{"compound": "pristine (100) surface of TiN", "system": "Mo(CO)6 adsorbed on a full inhibitor layer of benzotriazole (bound by benzotriazole → C6H4N3* + ½ H2; 5.0 per nm²), less one molecule per cell,, 1.78 nm² surface unit cell", "method": "transition-state theory on optB88-vdW//r²SCAN+rVV10", "remark": "not checked against measurements; with estimated vibrations", "log10 of the rate constant for non-dissociative desorption in s⁻¹ at 150 °C": 11.8, "log10 of the rate constant for non-dissociative desorption in s⁻¹ at 250 °C": 12.7}
{"compound": "bare Cu(111) surface", "system": "bis(cyclopentadienyl)dimethylhafnium adsorbed on a full inhibitor layer of acetic acid (bound by AcOH → C2H3O2* + ½ H2; 6.7 per nm²), less one molecule per cell,, 1.48 nm² surface unit cell", "method": "transition-state theory on optB88-vdW//r²SCAN+rVV10", "remark": "not checked against measurements; with estimated vibrations", "log10 of the rate constant for non-dissociative desorption in s⁻¹ at 150 °C": 10.3, "log10 of the rate constant for non-dissociative desorption in s⁻¹ at 250 °C": 11.7, "log10 of the rate constant for non-dissociative desorption in s⁻¹ at 350 °C": 12.7}
{"compound": "bare Ru(0001) surface", "system": "tetrakis(dimethylamido)hafnium adsorbed on a full inhibitor layer of CF3C2H4SH (bound by CF3C2H4SH → C3H4SF3* + ½ H2; 5.7 per nm²), 1.57 nm² surface unit cell", "method": "transition-state theory on optB88-vdW//r²SCAN+rVV10", "remark": "not checked against measurements; with estimated vibrations", "log10 of the rate constant for non-dissociative desorption in s⁻¹ at 150 °C": 11.8}
{"compound": "amorphous SiO2 with 4.1 OH per 100 Å² of surface", "system": "bis(ethylcyclopentadienyl)ruthenium adsorbed on a full inhibitor layer of phenylphosphonic acid (bound by PhPO3H2 + OH* → PC6H6O3* + H2O; 3.4 per nm²), less one molecule per cell,, 1.45 nm² surface unit cell", "method": "transition-state theory on rev-vdW-DF2//r²SCAN+rVV10", "remark": "not checked against measurements; one patch of a glass that a learned potential made; the slab has a lower form; with estimated vibrations", "log10 of the rate constant for non-dissociative desorption in s⁻¹ at 150 °C": 11.9}